[MACE-MPA-0 (machine-learned potential)] WInAl₂ in No. 139: mean atomic volume = 16.1 Å3/atom
[HSE06] TaCo₂B₄ in No. 71: density of states N(E) averaged over approximately E_F ± 0.2 eV = 0.193 states/eV per atom